Simulation summary

DFT-r2SCAN run on NaCuH2S2 [Pccm], +0.5% biaxial strain in the (010) plane finished: electron effective mass m* = 0.42 m_e
DFT-PBE run on InGaAl2O6 [Cm], +1% uniaxial strain along [100] finished: electron effective mass m* = 0.30 m_e
DFT-PBEsol run on KBaTiNbO6 [#216] finished: electron effective mass m* = 0.47 m_e
DFT-PBEsol run on Li2VNbO6 [#38], on the lattice of Li2TaNbO6 (remark: doubtful) finished: electron effective mass m* = 5.90 m_e